Simulation summary

orthorhombic PtSi [Pnma, orthorhombic], Ga_Si defect, with 6.25% gallium
functional: DFT-PBEsol
electronic density of states near the Fermi level (within about 0.4 eV): 0.229 states/eV per atom

Co2Sn13 [P-1]
functional: DFT-r2SCAN
electronic density of states near the Fermi level (within about 0.4 eV): 0.393 states/eV per atom

Sr2AgGa3Ge4 [C222], Zn substituting for Ge (site 1 of 3), 1 in 12
functional: DFT-PBEsol
electronic density of states near the Fermi level (within about 0.4 eV): 0.300 states/eV per atom

Sn2Si2CGe3 [Cmm2, orthorhombic], P_C defect (next to 4 Sn), with 25% phosphorus
functional: HISS
electronic density of states near the Fermi level (within about 0.4 eV): 0.087 states/eV per atom

Y4Pd2Ag [R-3m, rhombohedral], Cd_Pd defect, 1 of 8 replaced
functional: HISS
electronic density of states near the Fermi level (within about 0.4 eV): 0.591 states/eV per atom

Pd7InSb2 [I4/mmm, tetragonal]
functional: DFT-r2SCAN
electronic density of states near the Fermi level (within about 0.4 eV): 0.323 states/eV per atom

Ti6C3N2 [C2/m]
functional: optB88-vdW
electronic density of states near the Fermi level (within about 0.4 eV): 0.366 states/eV per atom

Ir2ZnGa [Fm-3m, cubic], Ir_Zn^× defect, 32 atoms/cell
functional: MS-B86bl
electronic density of states near the Fermi level (within about 0.4 eV): 0.351 states/eV per atom

Mn2Pt3Ni5 [P4/mmm, tetragonal], Pd_Ni defect (site 2 of 3), with 10% palladium
functional: DFT-PBEsol
electronic density of states near the Fermi level (within about 0.4 eV): 1.316 states/eV per atom
spin polarization ratio near the Fermi energy: -8.89 %
total spin magnetic moment of the cell: 20 μB
highest spin magnetic moment among all atomic sites: 3.405 μB

Y8GaAl2 [P-1, triclinic], Al_i^× defect, 33 atoms/cell
functional: DFT-HSE06
electronic density of states near the Fermi level (within about 0.4 eV): 0.710 states/eV per atom

Mg4Sc5Au [P4/mmm, tetragonal]
functional: BLYP
electronic density of states near the Fermi level (within about 0.4 eV): 1.080 states/eV per atom

LiRuPb2O6 [P21/c, monoclinic], Cl_O defect (site 3 of 3), 1 of 24 replaced
functional: DFT-HSE06
electronic density of states near the Fermi level (within about 0.4 eV): 0.104 states/eV per atom
spin polarization ratio near the Fermi energy: 4.42 %
total spin magnetic moment of the cell: 5.341 μB
highest spin magnetic moment among all atomic sites: 1.499 μB

Mg3RuZn8 [P3m1, trigonal], Cu_Mg defect (next to 1 Mg, 3 Ru and 12 Zn), 1 of 9 replaced
functional: DFT-HSE06
electronic density of states near the Fermi level (within about 0.4 eV): 0.170 states/eV per atom

SrLaPt2P2 [P63/mmc, hexagonal], O_i^× defect, 36 atoms/cell
functional: DFT-PBEsol
electronic density of states near the Fermi level (within about 0.4 eV): 0.328 states/eV per atom

MoNi6Al [P4/mmm, tetragonal], V_Mo^× defect, 32 atoms/cell
functional: DFT-r2SCAN
electronic density of states near the Fermi level (within about 0.4 eV): 0.734 states/eV per atom

Ta2VFe3 [P63/mmc, hexagonal]
functional: DFT-PBEsol
electronic density of states near the Fermi level (within about 0.4 eV): 1.314 states/eV per atom
spin polarization ratio near the Fermi energy: -11.08 %
Voigt–Reuss–Hill shear modulus: 84.75 GPa
polycrystalline Young's modulus (Hill): 226.4 GPa
stiffness matrix element C11: 398.8 GPa
stiffness matrix element C12: 182.0 GPa

Co3Si [P63/mmc, hexagonal], Ta_Co defect, 1 of 18 replaced
functional: AM05
electronic density of states near the Fermi level (within about 0.4 eV): 1.265 states/eV per atom

ZrTi3N2 [Amm2], neutral N vacancy (next to 5 Ti and 1 Zr), 24-atom cell
functional: DFT-HSE06
electronic density of states near the Fermi level (within about 0.4 eV): 0.414 states/eV per atom

Sr3Pt7Au2 [C2/m, monoclinic], Cd_Au defect, 1 of 6 replaced
functional: DFT-PBEsol
electronic density of states near the Fermi level (within about 0.4 eV): 0.525 states/eV per atom

hexagonal Sb2Te [P-3m1], Lu substituting for Sb (site 1 of 3), 1 in 24
functional: r²SCAN+D4
electronic density of states near the Fermi level (within about 0.4 eV): 0.223 states/eV per atom

IrSn [P-3m1, trigonal], Li_Ir defect, 1 of 18 replaced
functional: DFT-PBEsol
electronic density of states near the Fermi level (within about 0.4 eV): 0.434 states/eV per atom

BaCuSn [P-6m2]
functional: DFT-r2SCAN
electronic density of states near the Fermi level (within about 0.4 eV): 0.684 states/eV per atom

Co4NiSi5 [P4/m]
functional: N12
electronic density of states near the Fermi level (within about 0.4 eV): 0.696 states/eV per atom
spin polarization ratio near the Fermi energy: -11.85 %
highest spin magnetic moment among all atomic sites: 0.190 μB

Hf3C2N [P-3m1], neutral N-on-C antisite, 54-atom cell
functional: DFT-HSE06
electronic density of states near the Fermi level (within about 0.4 eV): 0.133 states/eV per atom

Sr2Ir4ZnSn3 [P-4m2, tetragonal], V_Sn^× defect (4-fold site), 30 atoms/cell
functional: DFT-PBEsol
electronic density of states near the Fermi level (within about 0.4 eV): 0.532 states/eV per atom

Cr2Pd9Sb [P4/mmm, tetragonal], V_Pd^× defect (site 4 of 4), 24 atoms/cell
functional: HLE17
electronic density of states near the Fermi level (within about 0.4 eV): 0.875 states/eV per atom
spin polarization ratio near the Fermi energy: 42.84 %
total spin magnetic moment of the cell: 17.4 μB
highest spin magnetic moment among all atomic sites: 4.127 μB

MgTaIr2 [P4/mmm, tetragonal]
functional: DFT-HSE06
electronic density of states near the Fermi level (within about 0.4 eV): 0.392 states/eV per atom

Mg3Ni4P4 [C2/m], Al substituting for Ni, 1 in 12
functional: DFT-HSE06
electronic density of states near the Fermi level (within about 0.4 eV): 0.245 states/eV per atom

Ni6AuZn5 [P2/m, monoclinic], V_Zn^× defect (next to 8 Ni and 4 Zn), 24 atoms/cell
functional: DFT (LDA)
electronic density of states near the Fermi level (within about 0.4 eV): 0.654 states/eV per atom

MnCo2Al3 [P4/mmm], neutral Al-on-Mn antisite, 24-atom cell
functional: DFT (LDA)
electronic density of states near the Fermi level (within about 0.4 eV): 0.584 states/eV per atom
spin polarization ratio near the Fermi energy: -13.16 %
total spin magnetic moment of the cell: 4.976 μB
highest spin magnetic moment among all atomic sites: 1.649 μB

Ta3Sn [Pm-3n], Be substituting for Sn, 25% Be
functional: vdW-DF-cx
remark: doubtful: the average over energy may be far from the value at the Fermi level itself, and can even change the other way
electronic density of states near the Fermi level (within about 0.4 eV): 1.023 states/eV per atom

V3CoNi2Si3 [P3m1, trigonal], As_Si defect (site 2 of 3), 1 of 12 replaced
functional: DFT-r2SCAN
remark: doubtful
electronic density of states near the Fermi level (within about 0.4 eV): 0.567 states/eV per atom
spin polarization ratio near the Fermi energy: 8.07 %
total spin magnetic moment of the cell: 10.21 μB
highest spin magnetic moment among all atomic sites: 1.399 μB